{"formula": "PtZn5", "sg": "P-62m", "xc": "r2SCAN", "mean atomic volume [Å³/atom]": 14.0}
{"formula": "Ba8Rh3Pd", "sg": "R-3m", "xc": "r2SCAN+rVV10", "ΔE_f [eV atom⁻¹]": -0.23}
{"formula": "Rb2CaCdAs2", "sg": "P-4m2", "xc": "r2SCAN+rVV10", "distance to the convex hull [meV per atom]": 0.0, "cohesive energy (E_coh) [eV atom⁻¹]": 2.73, "crystallographic density D_x [g cm⁻³]": 4.24}
{"formula": "Pd12Ag3Ge", "sg": "P4/mmm", "xc": "r2SCAN", "plasma frequency ω_p [eV]": 4.62, "square root of the mean-square Fermi velocity [×10⁵ m/s]": 3.49, "λ × ρ_0 [×10⁻¹⁶ Ω m²]": 9.87, "lowest free-carrier plasma energy [eV]": 4.59, "max. plasma freq. [eV]": 4.64, "product of resistivity and electron mean free path along the most favourable axis [×10⁻¹⁶ Ω m²]": 9.68}